When a Br atom (no bond to the surface; accepting 3 H bonds from N) of reacted HBr (split into Br (with no bond to the surface) and H (on N)) on fully NH-covered TiN(111), with NH on the N sites that continue the bulk lattice (surface concentration Γ = 1.08 nm⁻²) is calculated with RPBE ΔSCF on r2SCAN+rVV10 geometries (remark: not checked against measurements; an idealized termination; other products may be lower), the core-level Br 3d5/2 binding-energy shift (relative to Br bonded to H in gaseous HBr, after adding the adsorbate-free surface's work function) is -7.39 eV.
We ran PBEsol ΔSCF on r2SCAN+rVV10 geometries on a Br atom (bonded to 2 Zr of the surface) of reacted Br2 (split into Br (on Zr) and Br (on O and Zr)) on bare monoclinic ZrO2(-111) (coverage 0.75 per nm²) (remark: not checked against measurements; other products may be lower) and found that its core-level Br 3d5/2 binding-energy shift (relative to Br bonded to Br in gaseous Br2) is -3.89 eV.
We ran PBEsol ΔSCF on r2SCAN+rVV10 geometries on a Br atom (bonded to Ti, and to Rh of the surface) of intact adsorbed TiBr4 on bare Rh(111) (coverage 1.01 per nm²) (remark: not checked against measurements; partly dissociated, with a bond stretched by over 18%) and found that its core-level Br 3d5/2 binding-energy shift (relative to Br bonded to Ti in gaseous TiBr4, after adding the adsorbate-free surface's work function) is -1.92 eV.
We ran RPBE ΔSCF on r2SCAN+rVV10 geometries on a Br atom (in Br3Ti; bonded to Ti, and to Ru of the surface) of reacted TiBr4 (split into Br3Ti (on O and Ru) and Br (on Ru)) on Ru(0001), with a quarter layer of O in hcp hollows (2×2) (coverage 0.99 per nm²) (remark: not checked against measurements; other products may be lower) and found that its core-level Br 3d5/2 binding-energy shift (relative to Br bonded to Ti in gaseous TiBr4, after adding the adsorbate-free surface's work function) is -1.87 eV.